Calculated properties

| compound | system | theory | on-site force constant of Fe (softest direction) [eV/Å²] | on-site force constant of Fe (intermediate direction) [eV/Å²] | on-site force constant of Fe (stiffest direction) [eV/Å²] |
|---|---|---|---|---|---|
| corundum (Al2O3) | interstitial Fe, neutral charge state, spin magnetic moment 2 μ_B | r²SCAN | 8.9 | 8.9 | 25.2 |